Calculated properties

Pb2PdCl6 (P21/c), (001) surface, 12.1 Å film by rev-vdW-DF2 => electron affinity 4.89 eV
Eu2SO6 (C2/c) by PBEsol => a 13.56 angstrom, b lattice parameter 4.195 angstrom, c lattice constant 8.132 angstrom
WAlO4 (C2/m), B at the O position (B_O) (site 2 of 3), 1/24 substitution by LDA (remark: doubtful) => calculated widest band gap in the vicinity of the Fermi level 0.751 eV
CaHf2Ir2 (I4/mmm), (100) slab, 8.8 Å thick layer by r2SCAN+SOC => density of states within about 0.2 eV of the Fermi energy 0.727 states/eV per atom
Y4PdNi (C2/c), (001) surface, 10.2 Å film by r2SCAN => specific surface energy 1.05 J m-2
NbTi2Si3C6 (P3m1) by r2SCAN+SOC => density of states within about 0.4 eV of the Fermi energy 0.249 states/eV per atom
CsAcS2 (R3m) by PBEsol => bulk modulus K 35 GPa
Mn2Ni4Au2N (I4/mmm) by HSE06 (remark: not the ground state; doubtful: it includes the strain energy of another functional's geometry) => E_f -0.17 eV per atom
PbRu2ZrO6 (R3), neutral Zr vacancy (V_Zr), 40-atom supercell, referenced to the pure elements by r2SCAN => E_form 6.75 eV
Rb3CoH6 (Fm-3m) by r2SCAN => E_f -0.28 eV per atom
VRh4Pt4 (I4/mmm), (110) slab, 17.3 Å thick layer by r2SCAN => specific surface energy 2.08 J m-2
Zr3Pd3Zn2Al (Amm2), neutral native Pd interstitial (Pd_i), 27-atom supercell, referenced to the pure elements by PET-OMAD-S (machine-learned potential) => E_form 1.22 eV
YFe2Ge2 (I4/mmm), Al at the Fe position (Al_Fe), 1/10 substitution by SevenNet-l3i5 (machine-learned potential) => substitution energy 0.06 eV
Mg2RuIn (P63/mmc), (0001) slab, 8.3 Å thick layer by MACE-MPA-0 (machine-learned potential) => specific surface energy 0.82 J m-2
Pb3CdSnTe5 (Cm) by vdW-DF2 => hole effective mass (harmonic mean over directions) 0.201 m_0
Cs3H2F (P-3m1), neutral Li interstitial (Li_i), 24-atom simulation cell by HSE06 => calculated widest band gap in the vicinity of the Fermi level 3.392 eV, calculated occupied-unoccupied gap 0.000 eV